Simulation summary

With a learned potential, on a structure that the potential relaxed and DFT didn't, we obtain for Ca2V5O12 [P21] a volume by a learned potential, on a structure that it relaxed and DFT didn't of 11.73 Å³ per atom, a formation energy by a learned potential, on a structure that it relaxed and DFT didn't of -2.674 eV per atom and an energy above rivals by a learned potential, on a structure that it relaxed and DFT didn't of 125 meV per atom.